Formula & System & Method & Remark & Core-electron binding energy shift ΔCEBE of In 3d from the In mean in the defect-free film [eV] \\
\hline
amorphous InGaZnO₄ quenched at 270 K/ps & In atom (neighbours O at 2.10, 2.14, 2.21, 2.27, 2.33 and 2.45 Å; nearest metal In at 3.15 Å), pristine, quenched model 6 & LAK ΔSCF on r²SCAN geometries & not checked against measurements; a learned potential made the glass & 0.27 \\